DFT results

Calculations on a single O atom inserted into amorphous Ni₆₀Nb₄₀ (in one cell, at the highest saddle of the easiest endless path, with nearby atoms Ni 1.96, Nb 2.00, Nb 2.06, Ni 2.10, Nb 2.43 Å away) with DFT-r2SCAN (remark: a learned potential made the glass) yield an imaginary frequency of O with host atoms frozen, lowest of three modes of 239 cm-1, a frozen-host O vibrational frequency ν2 (second of three in ascending order) of 254 cm-1 and a highest of the three O vibrational frequencies with host atoms fixed of 609 cm-1.